DFT results

When the (010) facet of Cd₃S₂Se (Imm2) (thickness t = 12.6 Å) is calculated with TPSS, the ionization potential is 5.8 eV.

We ran PBE0@PBE on the (001) facet of HfGeO₄ (I4₁/a) (thickness t = 5.3 Å) and found that its ionization potential is 9.1 eV.

We ran HSE06@PBE on the (10-10) facet of SiGe (P6₃mc) (6.8 Å thick hydrogen-passivated film) and found that its ionization potential is 4.9 eV.

When the (0001) facet of Sc₂O₃ (R-3c) (thickness t = 4.8 Å) is calculated with GGA-PBEsol, the ionization potential is 3.8 eV.

We ran r²SCAN on the (11-20) facet of TlYS₂ (R-3m) (thickness t = 7.9 Å) and found that its ionization potential is 5.0 eV.

When a freestanding sheet of PbSnO₂ (P2₁/m) (1L) is calculated with HSE06@PBE, the ionization potential is 5.3 eV.

We ran GGA-PBEsol on a sheet of ScSbSe2S (remark: doubtful) and found that its ionization potential is 5.0 eV.

When the (110) facet of AgAlTe₂ (I-42d) (thickness t = 11.0 Å) is calculated with GGA-PBEsol, the ionization potential is 5.4 eV.

We ran PBE+D4 on the (11-20) facet of Ga₂NP (R3m) (thickness t = 3.5 Å) and found that its ionization potential is 5.7 eV.

When the (110) facet of ZrTiO₄ (Pmc2₁) (thickness t = 10.8 Å) is calculated with RPBE, the ionization potential is 7.1 eV.

When a freestanding sheet of W₂S₃Se (P2/m) (4 ML) is calculated with rVV10, the ionization potential is 4.9 eV.

We ran GGA-PBE on the (001) facet of InI (Cmcm) (thickness t = 9.4 Å) and found that its ionization potential is 5.2 eV.